Simulation summary

With DD-PBE0 on HSE06 geometries, we obtain for C in an interstitial position (C_i) in α-Al2O3 (charge +1, spin 1/2, about C1 symmetry, nucleus: Al with 5 O at 1.80 to 2.06 Å and 1 C at 1.86 Å, 1.86 Å from the atom with the most spin) (remark: this charge is never the stable one) a quadrupole coupling eQVzz/h of ²⁷Al of -19.5 MHz and a net spin on the atom (in its Voronoi cell) of 0.006 electrons. With r2SCAN on HSE06 geometries, we obtain for a N-on-Al antisite defect (N_Al) in wurtzite AlN [P6_3mc, hexagonal] (charge +1, spin 1/2, about Cs symmetry, nucleus: Al with 4 N at 1.86 to 1.98 Å, 2.85 Å from the atom with the most spin, mean of 2 alike) a quadrupole coupling eQVzz/h of ²⁷Al of 7.57 MHz and a net spin on the atom (in its Voronoi cell) of 0.007 electrons.